γ-TiAl by PBEsol -> coherence length without defects 700 nm, product of λ and the phonons' mean square energy 263 meV², spread of the superconducting gap over the Fermi surface 189 %, London penetration depth without defects 48 nm, logarithmic mean energy of the phonons that couple 21.4 meV
Hf2PdH2 (I4/mmm, no. 139) by PBEsol -> coherence length without defects 66 nm, product of λ and the phonons' mean square energy 1313 meV², spread of the superconducting gap over the Fermi surface 53 %, London penetration depth without defects 53 nm, logarithmic mean energy of the phonons that couple 10.3 meV